Simulation summary

Mg2GeZnO4 in P2/m / MACE-MPA-0 (machine-learned potential) / bulk elastic modulus: 131 GPa
FeTeSe in Pmn2_1 / PET-OMat-S (machine-learned potential) / bulk elastic modulus: 114 GPa
Fe6Mn in C2/m / MEAM (force field) / bulk elastic modulus: 164 GPa
Sn2HfSSe5 in Cm / PET-OMat-S+D3(BJ) (machine-learned potential) / bulk elastic modulus: 36 GPa